Simulation summary

rVV10 predicts that a 2D sheet of hexagonal In2SeS (P6_3mc, no. 186) (1 layer) (remark: doubtful) has a conduction band minimum below the vacuum level of 5.0 eV. HISS gives a (10-11) film of SiO2 (about 14 Å thick) a conduction band minimum below the vacuum level of 3.9 eV. r²SCAN+rVV10 predicts that a sheet of MnGeCl4 (C2/m) (2 layers) has a conduction band minimum below the vacuum level of 3.7 eV. r²SCAN+rVV10 predicts that the (100) surface of Tl2HgSiSe4 (I-42m) (11.9 Å film) has a conduction band minimum below the vacuum level of 4.3 eV. r²SCAN+rVV10 predicts that a 2D sheet of monoclinic Pb4O2SBr2 (C2/m, no. 12) (2 layers) has a conduction band minimum below the vacuum level of 3.5 eV. DFT-r2SCAN predicts that the tetragonal CsTl2NbTe4(100) surface (I-42m, no. 121) (20.5 Å film) has a conduction band minimum below the vacuum level of 3.9 eV. DFT-HSE06 gives the (100) surface of Na3CoO2 (P42/mnm) (13.9 Å film) a conduction band minimum below the vacuum level of 1.5 eV. DFT-PBEsol predicts that the tetragonal Na2CdSnS4(100) surface (I-4, no. 82) (6.4 Å film) has a conduction band minimum below the vacuum level of 3.9 eV. DFT (LDA) predicts that a 2D sheet of monoclinic SnGeSTe (Pm, no. 6) (2 layers) (remark: doubtful) has a conduction band minimum below the vacuum level of 4.9 eV. r²SCAN+D4 gives the rhombohedral copper indium sulfide(11-20) surface (R3m, no. 160) (9.7 Å film) a conduction band minimum below the vacuum level of 4.5 eV. When CuInS2 (chalcopyrite, I-42d) is measured, the electron affinity is 4.04 eV. mBEEF gives the (010) surface of FrZnI3 (Cmc21) (14.7 Å film) a conduction band minimum below the vacuum level of 2.6 eV. DFT-HSE06 predicts that the (010) surface of CdZnSSe (Pm) (14.1 Å film) has a conduction band minimum below the vacuum level of 3.8 eV. SCAN predicts that the trigonal InAlAsSb(11-20) surface (P3m1, no. 156) (10.8 Å film) has a conduction band minimum below the vacuum level of 3.9 eV. DFT-PBEsol predicts that the tetragonal YInV2O8(100) surface (I-4m2, no. 119) (3.5 Å film) has a conduction band minimum below the vacuum level of 5.1 eV. DFT-HSE06 predicts that the orthorhombic K2PdS2(010) surface (Cmc2_1, no. 36) (22.9 Å film) has a conduction band minimum below the vacuum level of 2.5 eV. TM predicts that the orthorhombic Sc2Se2Te(100) surface (Immm, no. 71) (3.9 Å film) has a conduction band minimum below the vacuum level of 4.2 eV. HSE06@PBE predicts that a sheet of Mo5Se8Te2 has a conduction band minimum below the vacuum level of 3.5 eV. DFT-r2SCAN predicts that the monoclinic WSb2S(110) surface (C2/m, no. 12) (12.5 Å film) has a conduction band minimum below the vacuum level of 4.6 eV. MS0 predicts that a sheet of InSbO3 (R-3) (3 layers) has a conduction band minimum below the vacuum level of 2.3 eV. HISS+SOC predicts that a (110)-cut slab of indium phosphide (about 10 Å thick, with Sb for the outermost P) has a conduction band minimum below the vacuum level of 3.9 eV. DFT-HSE06 predicts that the rhombohedral Li4BaBi2(10-10) surface (R-3m, no. 166) (5.6 Å film) (remark: doubtful: the cells may differ in a second way, such as a distortion that only some of them made, so their differences needn't come from the stated change) has a conduction band minimum below the vacuum level of 2.4 eV. DFT-PBEsol predicts that a (110)-cut slab of Ba2CaTeO6 (about 12 Å thick, with S for the outermost O) has a conduction band minimum below the vacuum level of 3.8 eV. DFT-r2SCAN gives the tetragonal MgCd4O5(001) surface (I4/m, no. 87) (9.2 Å film) a conduction band minimum below the vacuum level of 4.2 eV. HISS gives the hexagonal KZnP(11-20) surface (P6_3/mmc, no. 194) (4.0 Å film) a conduction band minimum below the vacuum level of 1.2 eV.